DFT results

ZnAlAsSe in Pmm2 by r²SCAN → mean electron mass 0.18 electron masses
SmBiO2S in P3m1 by r²SCAN → mean electron mass 0.59 electron masses
SrGa4O7 in C2/c by r²SCAN → mean electron mass 0.38 electron masses
TlAuCl4 in C2/c by r²SCAN → mean electron mass 3.90 electron masses